Computed values

| crystal | space group | system | functional | remark | surface energy σ [J/m^2] |
|---|---|---|---|---|---|
| LiYNCl (11-20) surface | No. 160 | 7.0 Å thin film | MACE-MPA-0 (machine-learned potential) | - | 1.0 |
| ordered Mg0.8Zn0.2S (1 0 0) surface | No. 12 | 5.3 Å thin film | vdW-DF-cx | doubtful: it includes the strain energy of another functional's geometry | 1.4 |
| Pt2SSe2Te | Cm | (010) surface, 5.7 Å film | PBEsol | - | 0.9 |
| delta-Ni2Al3 | P-3m1 | (0001) surface, 19.7 Å film | PBE | - | 1.7 |